Al4 Ga2 La1 Ni1 (P4/mmm); DFT-r2SCAN; reflectance at a wavelength of 450 nm 53 %; reflectance at a wavelength of 550 nm 51 %; reflectance at a wavelength of 633 nm 51 %; reflectance at a wavelength of 650 nm 51 %
Ge1 La1 Rh2 Sb1 (P4/nmm); DFT-r2SCAN; reflectance at a wavelength of 450 nm 43 %; reflectance at a wavelength of 550 nm 40 %; reflectance at a wavelength of 633 nm 47 %; reflectance at a wavelength of 650 nm 48 %
Ca3 Ga4 Sc1 (P4/mmm); DFT-r2SCAN; reflectance at a wavelength of 450 nm 55 %; reflectance at a wavelength of 550 nm 59 %; reflectance at a wavelength of 633 nm 57 %; reflectance at a wavelength of 650 nm 57 %
Ag1 Ga4 Mg3 (Immm); DFT-r2SCAN; reflectance at a wavelength of 450 nm 77 %; reflectance at a wavelength of 550 nm 75 %; reflectance at a wavelength of 633 nm 78 %; reflectance at a wavelength of 650 nm 78 %
C2 P1 Sb1 Ta4 (P$\bar{6}$m2); DFT-r2SCAN; reflectance at a wavelength of 450 nm 52 %; reflectance at a wavelength of 550 nm 54 %; reflectance at a wavelength of 633 nm 55 %; reflectance at a wavelength of 650 nm 55 %
La1 Mg2 Ni2 (C2/m); DFT-r2SCAN; reflectance at a wavelength of 450 nm 53 %; reflectance at a wavelength of 550 nm 57 %; reflectance at a wavelength of 633 nm 59 %; reflectance at a wavelength of 650 nm 60 %
As3 Ni4 Y2 Zn1 (P$\bar{4}$m2); DFT-r2SCAN; reflectance at a wavelength of 450 nm 41 %; reflectance at a wavelength of 550 nm 42 %; reflectance at a wavelength of 633 nm 44 %; reflectance at a wavelength of 650 nm 45 %
Ir5 Sc2 Si2 Zn1 (P4/mbm); DFT-r2SCAN; reflectance at a wavelength of 450 nm 46 %; reflectance at a wavelength of 550 nm 55 %; reflectance at a wavelength of 633 nm 58 %; reflectance at a wavelength of 650 nm 58 %
Sc3Rh2Ga4 (C2/m); DFT-r2SCAN; reflectance at a wavelength of 450 nm 46 %; reflectance at a wavelength of 550 nm 50 %; reflectance at a wavelength of 633 nm 53 %; reflectance at a wavelength of 650 nm 53 %
Ca1 Ni1 Pt1 (Imma); DFT-r2SCAN; reflectance at a wavelength of 450 nm 50 %; reflectance at a wavelength of 550 nm 55 %; reflectance at a wavelength of 633 nm 59 %; reflectance at a wavelength of 650 nm 59 %
Pt2Cu2Au (Cmmm); DFT-r2SCAN; reflectance at a wavelength of 450 nm 59 %; reflectance at a wavelength of 550 nm 66 %; reflectance at a wavelength of 633 nm 70 %; reflectance at a wavelength of 650 nm 71 %
Mg5Zn4Al4 (I4/m); DFT-r2SCAN; reflectance at a wavelength of 450 nm 84 %; reflectance at a wavelength of 550 nm 82 %; reflectance at a wavelength of 633 nm 79 %; reflectance at a wavelength of 650 nm 79 %